bare anatase TiO2(101), surface Ti atom (bonded to 5 O, and to F of the adsorbate; 0.8 Å below the adsorbate-free surface's top heavy atom) beside intact adsorbed BF3, coverage 0.86 per nm² / HSE06 ΔSCF on r2SCAN+rVV10 geometries (remark: its lab check passed, but had no case like this; less sure for a transition metal in a compound) / Ti 2p3/2 BE shift from the substrate signal: 0.27 eV
bare β-Si3N4(10-10), C atom (in C6H17HfN3; bonded to 2 H and N, and to N of the surface) of reacted Hf(NMe2)4 (split into C6H17HfN3 (on N and Si), H (on N) and C2H6N (on Si)), coverage 0.76 per nm² / PBEsol ΔSCF on r2SCAN+rVV10 geometries (remark: not checked against measurements; other products may be lower) / core-level C 1s binding-energy shift relative to C bonded to 3 H and N in gaseous Hf(NMe2)4, a mean over 8 such atoms: 1.39 eV
amorphous SiO₂ with 4.1 OH/nm², band of the O-H stretch of hydrogen-bonded OH bonded to Si (the lower in wavenumber of 2 such; one mode per cell) at the reacting site after the step O-H* + O-Hf(OH)3* → (O)2Hf(OH)2* + H2O (earlier: HfCl4 binds at O-H and loses Cl as HCl, then H2O replaces the grafted group's Cl with OH, releasing HCl (three times)), 1.5 nm² supercell / r2SCAN+rVV10 (remark: one small patch, and a learned potential made the glass; the product may have lower forms) / average length of the bonds undergoing the stretching vibration: 0.988 Å / axial component of the bond's Cartesian interatomic force constant: 36.8 eV/Å² / H···O hydrogen-bond length: 1.64 Å
GaN, (Ca_{Ga} + Cd_{Ga}) complex, overall spin moment 0 μB when the defect charge is 0, 1 μB when it is -1 / HSE06 (remark: the spin is unsure; may be a broken-symmetry spin state; from an extrapolated curve; such barriers missed their lab check, and real ones can be far lower) / ΔE_b for hole capture, q = -1 (classical, from potential energy curves along the configuration coordinate): 0.01 eV / Marcus barrier for hole capture in charge state -1: 0.01 eV